[DFT-r2SCAN] tetragonal HfO2, sulfur atom occupying an oxygen lattice site (SO) (remark: this charge state isn't settled): shortest S–Hf separation, defect charge -2 = 2.39 angstrom, S displacement from the ideal lattice site, charge state -2 = 0.43 angstrom, shortest S–Hf separation, defect charge -4 = 2.40 angstrom, S displacement from the ideal lattice site, charge state -4 = 0.32 angstrom